We ran r2SCAN+rVV10 on a surface O atom (bonded to Ge, and to Mo of the adsorbate; level with the adsorbate-free surface's top heavy atom) beside the adsorbed product of the step O-H* + MoO2Cl2 → O-MoO2Cl* + HCl on Ge(100)-(2×1), with one OH and one H on each dimer, and every OH on the same side of the row (coverage 0.78 per nm²) (remark: the product may have lower forms) and found that its O–Ge bond length is 1.83 angstrom and its surface–adsorbate O–Mo bond length is 1.85 angstrom. When a surface O atom (bonded to 2 Ge; level with the surface's top heavy atom; one of 6 alike) of bare rutile-phase GeO2 (110) substrate is calculated with r2SCAN+rVV10, the O–Ge bond length is 1.79 angstrom.